Computed values

clean Cu₂O(111) surface, surface Cu atom (bonded to O, and to N of the adsorbate; 0.4 Å below the adsorbate-free surface's top heavy atom) beside reacted SiH2(NEt2)2 (split into C8H21N2Si (on Cu and O) and H (on Cu)), adsorbate coverage of 0.81 per nm² | PBEsol ΔSCF on r2SCAN+rVV10 geometries (remark: its lab check passed, but had no case like this; another termination may be more stable; the surface is metastable, as it has a lower form; includes a rearrangement of the slab; its calibration, in a metal, may not carry over; other products may be lower; less sure for a transition metal in a compound) | Cu 2p3/2 core-level binding energy (CLBE, from the surface's pre-adsorption vacuum level, aligned to one measured peak) 938.00 eV
adsorbate-free Cu(111), surface Cu atom (bonded to H and 9 Cu, and to C of the adsorbate; 0.4 Å above the adsorbate-free surface's top heavy atom) beside the adsorbed product of the step C5H5* → C5H4* + H* (earlier: Cp is adsorbed alone), adsorbate coverage of 1.14 per nm² | RPBE ΔSCF on r2SCAN+rVV10 geometries (remark: its lab check passed, but had no case like this; the product may have lower forms) | Cu 2p3/2 core-level binding energy relative to E_F (calibrated against one experimental peak) 932.60 eV | ΔE_B(Cu 2p3/2) relative to the substrate line -0.21 eV